We ran r2SCAN-D4/SMD//B3LYP-D4 on the aqueous cleavage of the Al-O bond of Al(OH)2(H2O)-OSi(OH)3 (a cluster model of a silicate of Al) by acid hydrolysis with H3O⁺ (3 further explicit waters, etchant at 1 mol/L, hydrolysis) (remark: this method missed its lab check; the metal has fewer neighbors than in many solids, so may react far more easily than its film; the metal may hold too few waters; ωB97M-V's barriers on metals are below measured ones; forms with a further bridge, which can be much lower, were left out) and found that its Δ‡G at 25 °C (greatest increase from the reactants or any preceding local minimum) is 39.9 kJ mol⁻¹ and its log10 of the Eyring rate constant per bond (s⁻¹) at 25 °C and 1 M etchant is 5.8.

When the aqueous cleavage of the Ge-F bond of [GeF5-F]²⁻ by water (3 further explicit waters, in pure water, dissociative path) is calculated with ωB97M-V/C-PCM//B3LYP-D4 (remark: this method missed its lab check; continuum solvation is poor at so high a charge), the Δ‡G at 25 °C (greatest increase from the reactants or any preceding local minimum) is 99.8 kJ mol⁻¹ and the log10 of the Eyring rate constant per bond (s⁻¹) in pure water at 25 °C is -4.7.

When aqueous-phase Si-O bond scission by HF in the SiGe oxide model cluster Si(OH)$_3$-OGe(OH)$_3$ (associative pathway, 3 additional explicit waters, etchant concentration 1 mol/L) is calculated with r2SCAN-D4/SMD//B3LYP-D4 (remark: this method missed its lab check), the Δ‡G at 25 °C (greatest increase from the reactants or any preceding local minimum) is 41.4 kJ mol⁻¹ and the log10 of the Eyring rate constant per bond (s⁻¹) at 25 °C and 1 M etchant is 5.5.

We ran DLPNO-CCSD(T)/CBS//B3LYP-D4 plus ωB97M-V/SMD solvation on the oxidative attack of aqueous HO$_2$⁻ on the Si–Ge bond of the SiH$_2$F–GeH$_3$ cluster model of SiGe (pathway other than the lowest located, oxidation via two or more elementary steps, 3 additional waters treated explicitly, 1 molar etchant) (remark: this method missed its lab check; rough, as a constrained structure stands in for a saddle; ωB97M-V's barriers for Ge and SiGe are far above those from measured etch rates) and found that its Δ‡G at 25 °C (greatest increase from the reactants or any preceding local minimum) is 44.4 kJ mol⁻¹.

We ran ωB97M-V/C-PCM//B3LYP-D4 on the aqueous cleavage of the Si-C bond of Si(OH)3-CH2SiH3 (a cluster model of SiC or SiCO) by OH⁻ with N(CH3)4⁺ (3 further explicit waters, etchant at 1 mol/L, its parts already together, associative path) (remark: this method missed its lab check) and found that its Δ‡G at 25 °C (greatest increase from the reactants or any preceding local minimum) is 102.0 kJ mol⁻¹ and its base-10 logarithm of the per-bond Eyring rate in s⁻¹ at 25 °C and a pre-associated etchant concentration of 1 mol L⁻¹ is -5.1.

We ran ωB97M-V/SMD//B3LYP-D4 on aqueous-phase Si–H scission by OH⁻ in the SiH(SiH$_3$)$_2$-H cluster model of Si (associative pathway, 2 additional explicit waters, etchant concentration 1 mol/L) (remark: this method missed its lab check; rough, as its top isn't a saddle) and found that its Δ‡G at 25 °C (greatest increase from the reactants or any preceding local minimum) is 62.2 kJ mol⁻¹, its log10 of the Eyring rate constant per bond (s⁻¹) at 25 °C and 1 M etchant is 1.9 and its Eyring log(k$_2$/M⁻¹ s⁻¹) per bond at 25 °C and infinite dilution is 1.9.

We ran PBE0-D3(BJ)/SMD//B3LYP-D4 on the aqueous oxidation of the Ge-H bond of Ge(GeH3)2F-H (a cluster model of germanium) by peracetic acid (3 further explicit waters, etchant at 1 mol/L, an alternative to the lowest path found, one-step oxidation) (remark: this method missed its lab check; ωB97M-V's barriers for Ge and SiGe are far above those from measured etch rates) and found that its Δ‡G at 25 °C (greatest increase from the reactants or any preceding local minimum) is 96.4 kJ mol⁻¹.

We ran ωB97M-V/C-PCM//B3LYP-D4 on the cleavage of the Si–N bond of the silicon nitride cluster model Si(NH$_2$)$_2$F-NHSiH$_3$ by H$_3$PO$_4$ in aqueous solution (associative pathway, 6 additional explicit waters, etchant concentration 1 mol/L) (remark: this method missed its lab check; probably overstates the barrier, as another protonated group would leave first; ωB97M-V's Si-N barriers are far below those from measured etch rates) and found that its Δ‡G at 25 °C (greatest increase from the reactants or any preceding local minimum) is 38.8 kJ mol⁻¹ and its log10 of the Eyring rate constant per bond (s⁻¹) at 25 °C and 1 M etchant is 6.0.

We ran r2SCAN-D4/SMD//B3LYP-D4 on the aqueous cleavage of the Si-O bond of SiF-O at a corner of the cube Si8O12, whose other corners bear H (a cluster model of SiO2) by water (pure water, 3 explicit water molecules added, via the associative pathway) (remark: this method missed its lab check) and found that its Δ‡G at 25 °C (greatest increase from the reactants or any preceding local minimum) is 55.6 kJ mol⁻¹ and its log10 of the Eyring rate constant per bond (s⁻¹) in pure water at 25 °C is 3.1.

When the aqueous cleavage of the Si-O bond of Si(OSiH3)(OH)2-OSiH3 (a cluster model of SiO2) by acid hydrolysis with H3O⁺ (3 further explicit waters, etchant at 1 mol/L, an alternative to the lowest path found, associative path) is calculated with ωB97M-V/SMD//B3LYP-D4 (remark: this method missed its lab check; probably too high, as the hydronium must stay beside the bond), the Δ‡G at 25 °C (greatest increase from the reactants or any preceding local minimum) is 88.1 kJ mol⁻¹.

When NH$_4$⁺-assisted Si–O cleavage by aqueous HF$_2$⁻ in the Si(OH)F$_2$-OSi(OH)$_3$ model of SiO$_2$ (1 M pre-complexed etchant, +3 explicit H2O, associative route, alternative to the lowest route found) is calculated with r2SCAN-D4/SMD//B3LYP-D4 (remark: this method missed its lab check), the Δ‡G at 25 °C (greatest increase from the reactants or any preceding local minimum) is 32.9 kJ mol⁻¹.

When hydrolysis of the Si–O bond in the SiO$_2$ cluster model Si(OSiH$_3$)(OH)F-OSiH$_3$ by H2O in aqueous solution (pure water, 3 explicit water molecules added, associative alternative to the lowest pathway identified) is calculated with r2SCAN-D4/SMD//B3LYP-D4 (remark: this method missed its lab check), the Δ‡G at 25 °C (greatest increase from the reactants or any preceding local minimum) is 49.3 kJ mol⁻¹.

We ran r2SCAN-D4/SMD//B3LYP-D4 on the aqueous oxidation of the Si-Si bond of Si(OH)3-SiH3 (a cluster model of silicon) by H2O2 with HF (3 further explicit waters, etchant at 1 mol/L, its parts already together, multistep oxidation) (remark: this method missed its lab check) and found that its Δ‡G at 25 °C (greatest increase from the reactants or any preceding local minimum) is 54.5 kJ mol⁻¹ and its base-10 logarithm of the per-bond Eyring rate in s⁻¹ at 25 °C and a pre-associated etchant concentration of 1 mol L⁻¹ is 3.2.

When the Si-C bond-breaking step in wet etching of low-k OSG (modeled by the Si(OH)$_3$-CH$_3$ cluster) by HF plus H$_3$O⁺ in water (3 extra explicit H2O, [preassociated etchant] = 1 M, associative mechanism) is calculated with ωB97M-V/C-PCM//B3LYP-D4 (remark: this method missed its lab check), the Δ‡G at 25 °C (greatest increase from the reactants or any preceding local minimum) is 161.6 kJ mol⁻¹ and the base-10 logarithm of the per-bond Eyring rate in s⁻¹ at 25 °C and a pre-associated etchant concentration of 1 mol L⁻¹ is -15.5.

When the breaking of the germanium-germanium bond in GeH(GeH$_3$)$_2$-GeH$_3$ (a molecular model of germanium) by liquid water (direct pathway with no adduct intermediate, in pure water, 3 extra water molecules treated explicitly) is calculated with PBE0-D3(BJ)/SMD//B3LYP-D4 (remark: this method missed its lab check; rough, as its top isn't a saddle; ωB97M-V's barriers for Ge and SiGe are far above those from measured etch rates), the Δ‡G at 25 °C (greatest increase from the reactants or any preceding local minimum) is 179.8 kJ mol⁻¹ and the log10 of the Eyring rate constant per bond (s⁻¹) in pure water at 25 °C is -18.7.

We ran ωB97M-V/C-PCM//B3LYP-D4 on the aqueous cleavage of the Si-B bond of Si(OH)3-BH3⁻ (a cluster model of boron-doped silicon) by OH⁻ (dissociative route in 1 M etchant with 3 extra explicit solvent waters) (remark: this method missed its lab check; continuum solvation is poor at so high a charge) and found that its Δ‡G at 25 °C (greatest increase from the reactants or any preceding local minimum) is 138.4 kJ mol⁻¹ and its log10 of the Eyring rate constant per bond (s⁻¹) at 25 °C and 1 M etchant is -11.4.

When the aqueous cleavage of the Ga-O bond of [Ga(OH)3-OSi(OH)3]⁻ (a cluster model of a silicate of Ga) by acid hydrolysis with H3O⁺ (3 extra explicit H2O, [etchant] = 1 M, hydrolysis pathway) is calculated with PBE0-D3(BJ)/SMD//B3LYP-D4 (remark: this method missed its lab check; the metal has fewer neighbors than in many solids, so may react far more easily than its film; the metal may hold too few waters; ωB97M-V's barriers on metals are below measured ones; forms with a further bridge, which can be much lower, were left out), the Δ‡G at 25 °C (greatest increase from the reactants or any preceding local minimum) is 36.3 kJ mol⁻¹ and the log10 of the Eyring rate constant per bond (s⁻¹) at 25 °C and 1 M etchant is 6.4.

We ran LC-ωPBE-D3(BJ)/SMD//B3LYP-D4 on HCl-induced Si–H bond breaking in the silicon model cluster Si(SiH$_3$)$_3$–H in water (direct mechanism with no adduct intermediate, 3 additional explicit waters, preformed etchant complex at 1 mol/L) (remark: this method missed its lab check) and found that its Δ‡G at 25 °C (greatest increase from the reactants or any preceding local minimum) is 101.8 kJ mol⁻¹ and its base-10 logarithm of the per-bond Eyring rate in s⁻¹ at 25 °C and a pre-associated etchant concentration of 1 mol L⁻¹ is -5.0.

When the aqueous cleavage of the Si-N bond of Si(NH2)(OH)2-N(SiH3)2 (a cluster model of silicon nitride) by HF (3 further explicit waters, etchant at 1 mol/L, an alternative to the lowest path found, associative path) is calculated with PBE0-D3(BJ)/SMD//B3LYP-D4 (remark: this method missed its lab check; ωB97M-V's Si-N barriers are far below those from measured etch rates), the Δ‡G at 25 °C (greatest increase from the reactants or any preceding local minimum) is 69.9 kJ mol⁻¹.

We ran ωB97M-V/SMD//B3LYP-D4 on the Si-O bond-breaking step in wet etching of low-k SiCOH (modeled by the Si(CH$_3$)$_2$(OH)-OSiH$_3$ cluster) by HF in water (associative pathway, 3 additional explicit waters, etchant concentration 1 mol/L) (remark: this method missed its lab check) and found that its Δ‡G at 25 °C (greatest increase from the reactants or any preceding local minimum) is 82.6 kJ mol⁻¹, its log10 of the Eyring rate constant per bond (s⁻¹) at 25 °C and 1 M etchant is -1.7 and its Eyring log(k$_2$/M⁻¹ s⁻¹) per bond at 25 °C and infinite dilution is -1.7.

When the aqueous cleavage of the Si-Cl bond of Si(OSiH3)2(OH)-Cl (a cluster model of SiO2 with leftover Cl) by HF2⁻ (3 further explicit waters, etchant at 1 mol/L, direct path with no adduct) is calculated with LC-ωPBE-D3(BJ)/SMD//B3LYP-D4 (remark: this method missed its lab check), the Δ‡G at 25 °C (greatest increase from the reactants or any preceding local minimum) is 46.3 kJ mol⁻¹ and the log10 of the Eyring rate constant per bond (s⁻¹) at 25 °C and 1 M etchant is 4.7.

We ran LC-ωPBE-D3(BJ)/SMD//B3LYP-D4 on the reaction in which H$_2$O$_2$ in water oxidizes the silicon–germanium bond of the SiGe model cluster Si(GeH$_3$)$_3$-GeH$_3$ (stepwise oxidative pathway, 1 M etchant, 3 added explicit waters) (remark: this method missed its lab check; ωB97M-V's barriers for Ge and SiGe are far above those from measured etch rates) and found that its Δ‡G at 25 °C (greatest increase from the reactants or any preceding local minimum) is 156.5 kJ mol⁻¹ and its log10 of the Eyring rate constant per bond (s⁻¹) at 25 °C and 1 M etchant is -14.6.

When the aqueous cleavage of the Si-O bond of Si(OSiH3)2F-OSiH3 (a cluster model of SiO2) by water (helped by HF) (3 further explicit waters, etchant at 1 mol/L, associative path) is calculated with LC-ωPBE-D3(BJ)/SMD//B3LYP-D4 (remark: this method missed its lab check), the Δ‡G at 25 °C (greatest increase from the reactants or any preceding local minimum) is 68.1 kJ mol⁻¹ and the log10 of the Eyring rate constant per bond (s⁻¹) at 25 °C and 1 M etchant is 0.9.

We ran PBE0-D3(BJ)/SMD//B3LYP-D4 on the cleavage of the Si–N bond of the silicon nitride cluster model Si(NHSiH$_3$)$_2$F-NHSiH$_3$ by NH$_3$ in aqueous solution (extra explicit waters: 3, etchant: 1 M, mechanism: associative, path: alternative to the lowest found) (remark: this method missed its lab check; ωB97M-V's Si-N barriers are far below those from measured etch rates) and found that its Δ‡G at 25 °C (greatest increase from the reactants or any preceding local minimum) is 87.3 kJ mol⁻¹.